Simulation summary

Formula & Space group & Case & Theory & Remark & Result \\
\hline
α-quartz O2Si & P3221 & S–P complex (S_O–P_Si), charge -1, atom: S with 1 Si at 2.01 Å, part of the defect & r²SCAN ΔSCF & such values missed their lab check, which had only other elements & core-level S 2p binding-energy shift (relative to S on O's site at charge 0) -3.04 eV; initial-state part of the S 2p shift (relative to S on O's site at charge 0) -2.64 eV; final-state (screening) part of the S 2p shift (relative to S on O's site at charge 0) -0.40 eV \\
CTi & Fm-3m & Zn at the C position (Zn_C), rich limits from the elemental reference phases or the onset of spontaneous vacancy formation, neglecting secondary compound phases & RPBE on r²SCAN geometries & not checked against measurements & solution energy (Ti-rich, Zn from bulk Zn) 2.80 eV; solution energy (C-rich, Zn from bulk Zn) 3.30 eV \\
sinoite (N2OSi2) & - & vacancy–Al complex (V_N–Al_Si), charge -1, spin 1/2, about C1 symmetry, nucleus: O with 2 Si at 1.62 to 1.65 Å, 1.65 Å from the atom with the most spin & DD-PBE0 on HSE06 geometries & - & isotropic ¹⁷O hyperfine coupling a -26.8 MHz; axial ¹⁷O hyperfine coupling b (A∥ = a + 2b) -5.96 MHz; quadrupole coupling eQVzz/h of ¹⁷O -5.17 MHz; net spin on the atom (in its Voronoi cell) 0.035 electrons \\
SiMeCl3 adsorbed on Si(100)-(2×1), with one OH and one H on each dimer, and every OH on the same side of the row & - & coverage 0.85 per nm², intact & rev-vdW-DF2//r²SCAN+rVV10 & not checked against measurements; the clean slab may have lower forms & adsorption energy (negative if bound) -0.41 eV \\
Mg/Ta co-substituted GaN in the layered hexagonal phase, kept flat, with cation-site fractions of 33.3% and 16.7%, respectively & - & zero pressure, one Ga24Mg16Ta8N48 SQS & r²SCAN+rVV10 & - & effective coordination number of N 4.4; mean bond length of N 2.040 Å \\
InGaZnO4 (amorphous) & - & O atom (bonded to 3 In and 1 Zn; 3.79 Å from the defect) at interstitial H (charge -1; as H on metal; nearest metals Ga at 1.6 Å, Zn at 1.8 Å, Ga at 2.9 Å, In at 3.0 Å and Ga at 3.2 Å) & LAK on r²SCAN geometries & such values missed their lab check; a learned potential made the glass; usually not the lowest form at this charge & quadrupole coupling C_Q of ¹⁷O -3.22 MHz \\
cyclo-C(CHCH3)CHCHCHCHCH adsorbed on Mo(321) & - & - & rev-vdW-DF2 & - & net Bader charge on the adsorbate -1.14 e; work function change on adsorption (one adsorbate per 1.11 nm²) -0.57 eV; highest harmonic wavenumber of the adsorbate 3077 cm-1 \\
an O vacancy with added H near the interface of amorphous HfO2 on amorphous SiO2 & - & 0.3 Å into the amorphous HfO2 from interface 1 & r2SCAN & one site in one model; its depth differs with its charge; not checked against measurements & binding energy (positive if bound) relative to a free H atom (Fermi level at the CBM of amorphous HfO2) 3.83 eV \\
bixbyite In2O3 & Ia-3 & N on O's site next to interstitial F, charge -1, spin 1/2, about C1 symmetry, nucleus: O with 4 In at 2.13 to 2.23 Å, 2.87 Å from the atom with the most spin & DD-PBE0 on HSE06 geometries & a lower, rearranged state exists & isotropic ¹⁷O hyperfine coupling a -9.56 MHz; axial ¹⁷O hyperfine coupling b (A∥ = a + 2b) -7.43 MHz; quadrupole coupling eQVzz/h of ¹⁷O 2.48 MHz; net spin on the atom (in its Voronoi cell) 0.039 electrons \\
bond-breaking step Ru(CH2CHCHCH2)* → Ru(CH2CHCHCH)* + H* on oxygen-precovered ruthenium (0001), 11.8 O nm⁻² & - & A = 1.02 nm² & harmonic transition-state theory on r²SCAN+rVV10//rev-vdW-DF2 & the same calculation in rev-vdW-DF2 missed its lab check on clean surfaces' barriers; the barrier may be too high, as the path starts above the reactants' lowest state & log10 of the forward rate constant in s⁻¹ (200 °C) 0.3; log10 of the forward rate constant in s⁻¹ (300 °C) 2.5; log10 of the forward rate constant in s⁻¹ (400 °C) 4.0; log10 of the backward rate constant in s⁻¹ (300 °C, per site at unit coverages) 8.8 \\
3C-CSi & - & Fe at the C position (Fe_C), neutral charge state, relaxed off-site Fe, interstitial-vacancy-like configuration & PBEsol (partly with r²SCAN force constants) + T-matrix and Boltzmann transport & the same calculation in r2SCAN missed its lab check; may not be converged in the phonon mesh; from a small supercell, whose images affect the defect strongly; rough, as a distortion around the defect is nearly unstable & threshold defect concentration (lowering the lattice thermal conductivity at 300 K by 10%) 3e+18 cm⁻³; threshold defect concentration (lowering the lattice thermal conductivity at 300 K by 50%) 3.6e+19 cm⁻³ \\
clean W(110) & - & tetrakis(tert-butoxo)hafnium adsorbed on a full inhibitor layer of butanal (bound by butanal → C4H7O* + ½ H2; 4.0 per nm²), less one molecule per cell,, supercell area of 1.48 nm² & optB88-vdW//r²SCAN+rVV10 & not checked against measurements & molecular adsorption energy (negative if bound) -1.45 eV \\
the reaction Al(N(CH3)2)* → Al* + N(CH3)2* on Al/Rh-terminated RhAl(110) & - & - & harmonic transition-state theory on r²SCAN+rVV10//rev-vdW-DF2 & the same calculation in rev-vdW-DF2 missed its lab check on barriers & log10 of the forward rate constant in s⁻¹ (200 °C) -1.6; log10 of the forward rate constant in s⁻¹ (300 °C) 0.7; log10 of the forward rate constant in s⁻¹ (400 °C) 2.3; log10 of the backward rate constant in s⁻¹ (300 °C, per site at unit coverages) 9.6 \\
HfO2 on Si(001) with a nitrided SiO2 interfacial layer & - & Si atom (bonded to 3 N at 1.70 to 1.74 Å and 1 O at 1.72 Å; 0.3 Å into the amorphous HfO2 from the SiO2/HfO2 interface nearest the channel's lower face) in a stack & r²SCAN ΔSCF on HSE06 geometries & atoms' shifts narrowly missed their lab check; one small model of the interface; the frozen core made Si's shifts 12% too large in test molecules; includes this model's interface dipole & core-level Si 2p binding-energy shift (relative to the mean line inside the Si) 2.06 eV \\
a-InGaZnO (In:Ga:Zn = 1:3:2) & - & O atom (bonded to 1 In, 1 Ga and 2 Zn at 1.93 to 2.26 Å), defect-free, melt-quenched sample 2 & HSE06 on r²SCAN geometries & such values missed their lab check; a learned potential made the glass & quadrupole coupling C_Q of ¹⁷O -3.41 MHz \\
tBuOH adsorbed on Si0.5Ge0.5(100)-(2×1), with one H on each dimer atom & - & molecular adsorption, coverage 0.82 nm⁻² & rev-vdW-DF2//r²SCAN+rVV10 & not checked against measurements; one random arrangement of the alloy; at best metastable, as a reacted form is lower in r2SCAN+rVV10 & adsorption energy (negative if bound) -0.33 eV \\
hydroxylated monoclinic HfO2(-111) surface (2.3 terminal OH/nm², 2.3 bridging OH/nm²) & - & Cl atom (in Cl5Si2; bonded to Si, and to Hf of the surface; one of 2 alike) of the adsorbed product of the step O-H* + Si2Cl6 → O-Si(SiCl3)Cl2* + HCl (SiCl3 = trichlorosilyl), adsorbate coverage of 0.76 per nm² & r²SCAN on r²SCAN+rVV10 geometries & the product may have lower forms & Bader charge of Cl (ground state) -0.72 e; Bader charge of Cl (with the core hole, counting its charge) -0.02 e; adsorbate's gain of Bader electrons with the core hole (which overstates the charge transfer) 0.19; range of the initial-state Cl 2p3/2 shifts over the like atoms (highest less lowest) 0.20 eV \\
amorphous In-Ga-Zn oxide (In:Ga:Zn = 3:1:2) & - & Zn atom (with a share of the trapped electrons; neighbours O at 1.95, 2.03 and 2.06 Å; nearest metal Ga at 2.42 Å; 1.85 Å from the defect) at an O vacancy (charge 0; the missing O was bonded to 1 In, 1 Ga and 2 Zn; nearest metals Ga at 1.8 Å, Zn at 1.9 Å, Zn at 2.4 Å, In at 2.5 Å and In at 3.4 Å) & r2SCAN & such values missed their lab check; a learned potential made the glass & quadrupole coupling C_Q of ⁶⁷Zn 8.5 MHz; field-gradient asymmetry η 0.71 \\
perovskite (SrTiO3)_4 containing 1 Sr-site La and 1 Ti-site Al & - & zero-stress geometry in P2, lowest-energy atomic arrangement found, axes chosen so that a_pc ≤ b_pc ≤ c_pc & r²SCAN+rVV10 & not checked against measurements; functionals disagree on whether it's polar; omits the quantum motion that keeps real SrTiO3 non-polar; includes local shifts around the defects & mean polar displacement of Ti along a 0.000 Å; mean polar displacement of Ti along b 0.000 Å; mean polar displacement of Ti along c 0.006 Å; ionic polarization from formal charges 0.4 μC/cm² \\
clean Mo(110) vs. a-Si3N4, σ(NH2) = 4.3 nm⁻², σ(NH) = 4.3 nm⁻² & - & initial uptake of MoCl5 after the inhibitor diethyl disulfide (100 Pa; a full layer wherever it stays), 10 Pa precursor partial pressure & transition-state theory on rev-vdW-DF2//r²SCAN+rVV10 (no better than guessing on published processes) & this method missed its lab check on sticking probabilities; first steps on ideal surfaces, not a film's selectivity; one patch of a glass that a learned potential made; the limits are for a further step that takes 1 s or no time; the slab has a lower form; this approach missed its lab check on selectivity; uptake on Mo(110) is rough; uptake on Si3N4 may be too high & lower limit of log10 of the uptake rate on Mo(110) over that on Si3N4 (550 °C) 0.4; upper limit of log10 of the uptake rate on Mo(110) over that on Si3N4 (550 °C) 1.4 \\
Mg:ZrO2 in the antipolar Pbca phase, 3.12 cation% Mg, with compensating V_O on 1.56% of O sites & - & zero pressure, one Zr31MgO63 SQS & HSE06 on r²SCAN+rVV10 geometries & not checked against measurements & computed band gap (counting any defect levels) 5.2 eV \\
gaseous ZrFCl & - & name: chlorofluorozirconium & ωB97X-D3(BJ) & - & zero-point energy 0.069 eV \\
aqueous equilibrium [CoCl4(H2O)2]⁻ ⇌ [CoCl4(OH)]²⁻ + H2O + H⁺ & - & - & LC-ωPBE-D3(BJ)/SMD//B3LYP-D4 with no outer waters and a literature proton hydration energy & the same calculation in ωB97M-V/SMD missed its lab check; the method's mean absolute error on like measurements is 4.1 log units; a closed shell was kept, though an open one is lower; a structure keeps a stray imaginary mode & pKa at 25 °C 6.9 \\
zinc-blende AlAs & F-43m & I at the As position (I_As) & HSE06 & - & distance from the I atom to its nearest neighbour, Al (charge +2) 2.82 Å; displacement of the I atom from the lattice site (charge +2) 0.02 Å; distance from the I atom to its nearest neighbour, Al (charge +1) 2.77 Å; displacement of the I atom from the lattice site (charge +1) 0.14 Å; distance from the I atom to its nearest neighbour, Al (charge 0) 2.77 Å; displacement of the I atom from the lattice site (charge 0) 0.12 Å \\
AlH2(dmap) adsorbed on Al/Ni-terminated NiAl(110) & - & dmap: 1-dimethylamino-2-propoxide & rev-vdW-DF2 & - & zero-point energy change on adsorption 0.02 eV; net Bader charge on the adsorbate -0.01 e; work function change on adsorption (one adsorbate per 0.94 nm²) -1.82 eV; highest harmonic wavenumber of the adsorbate 3044 cm-1 \\
Ta(NtBu)(NEtMe)3 adsorbed on bare Cu(111) & - & coverage 0.67 per nm², intact & vdW-DF2 & the same calculation in r2SCAN+rVV10 missed its lab check & adsorption energy (negative if bound) -0.47 eV \\
N dangling bond bonded to two Si, close to the interface of Si3N4 on polar GaN faces & - & 2.7 Å into the amorphous Si3N4 from interface 1, the Ga face, (0001), of GaN against Si3N4, total charge 0, reaction: N-H + H′2 → N-H′ + HH′ & r²SCAN+rVV10 & one path at one site in one model; the bonds that change differ from those named; not checked against measurements & energy of the initial state relative to the neutral passivated site alone and H2 in the gas 1.79 eV; energy of the final state relative to the neutral passivated site alone and H2 in the gas 0.70 eV \\
magnesium- and hafnium-codoped wurtzite GaN, with 8.33% and 8.33% of cation sites occupied, respectively & - & zero pressure, one Ga40Mg4Hf4N48 SQS & r2SCAN & the same calculation in r2SCAN+rVV10 missed its lab check & optical permittivity perpendicular to c 5.49; optical permittivity along c 5.68 \\
Al in place of Hf at the 180° domain wall on (010) in polar orthorhombic (Pca21) HfO2 & - & with the tetragonal pattern reversed and the polar layers in register, which is locally Pbca, at +1% biaxial strain across the polar axis, charge -1, defect at (0, 0, 0) of the non-polar parent's cell, one defect per 53 Å² of wall, wall moving with oxygen crossing the cation plane & r²SCAN+rVV10 & not checked against measurements & barrier for the same area of wall without the defect 0.860 eV \\
gas-phase reaction Mo(CO)6 → Mo(CO)5 + CO & - & - & a collision-limit estimate on r²SCAN-D4//PBE0-D3(BJ) & not checked against measurements & log10 of an upper bound on the high-pressure rate constant in s⁻¹ (200 °C) 0.0; log10 of an upper bound on the high-pressure rate constant in s⁻¹ (300 °C) 3.2; log10 of an upper bound on the high-pressure rate constant in s⁻¹ (400 °C) 5.5 \\
reaction Rh(MeCp)(chd)* + O* → Rh(chd)* + cyclo[C(CH3)(O)CHCHCHCH]* on Rh(111) & - & chd: 1,3-cyclohexadiene & r²SCAN+rVV10//rev-vdW-DF2 & this method puts whole depositions too far uphill; the slab's lower magnetic state isn't used & reaction energy (each species adsorbed separately) -1.21 eV \\
exchange reaction MoO2I2(g) + Al(CH3)2Cl(g) → MoO2ClI(g) + Al(CH3)2I(g) & - & - & collision-limit rate theory on PW6B95-D3(BJ)//ωB97X-D3(BJ) & not checked against measurements; no saddle was found, and the real rate may be far lower & log10 of an upper bound on the rate constant in cm³ molecule⁻¹ s⁻¹ (100 °C, high-pressure limit) -11.6; log10 of an upper bound on the rate constant in cm³ molecule⁻¹ s⁻¹ (200 °C, high-pressure limit) -11.1; log10 of an upper bound on the rate constant in cm³ molecule⁻¹ s⁻¹ (300 °C, high-pressure limit) -10.7; log10 of an upper bound on the rate constant in cm³ molecule⁻¹ s⁻¹ (400 °C, high-pressure limit) -10.5 \\